Formula & Space group & Method & Speed of sound (shear waves, polycrystal) [km s⁻¹] & Elastic Debye temperature θ$_D$ [K] \\
\hline
monoclinic CuAl$_3$ & C2/m & DFT-PBEsol & 3.151 & 428.5 \\